## HfSeTe, atomically thin sheet, isotropic in-plane strain of +1.5%
r2SCAN results
EA: 4.66 eV

## WSSe, atomically thin sheet
HSE06@PBE results
remark: doubtful
EA: 3.79 eV

## BiSb3Te6, sheet
PBE+D3(BJ) results
EA: 4.29 eV

## PbZnO2, atomically thin sheet
PBEsol results
remark: doubtful
EA: 2.21 eV

## ZnCaBr4, atomically thin sheet
PBE results
EA: 3.84 eV

## Mo2SSe3, atomically thin sheet, isotropic in-plane strain of +0.8%
optB86b-vdW results
remark: doubtful
EA: 4.47 eV

## BiSbSeTe2, atomically thin sheet, uniaxially strained in-plane by +0.8%, normal to a shortest lattice vector
HSE06@PBE results
remark: doubtful
EA: 4.45 eV

## GeSb2Se2Te2, atomically thin sheet
PBEsol results
remark: doubtful
EA: 4.52 eV

## PtTe2, atomically thin sheet
revPBE results
EA: 3.77 eV

## GeBi2Te4, atomically thin sheet, isotropic in-plane strain of +2%
HSEsol results
remark: doubtful
EA: 5.21 eV

## CrMoO6, sheet
r2SCAN results
remark: doubtful
EA: 6.95 eV

## InSbSTe2, atomically thin sheet
rSCAN results
remark: doubtful
EA: 4.96 eV